Simulation summary

[hybrid DFT (HSE06)] ilmenite-type NbLiO3: calculated smallest direct gap = 5.616 eV; vs experiment: NbLiO3 (R3c): smallest direct gap 3.8 eV (single crystal, optical absorption)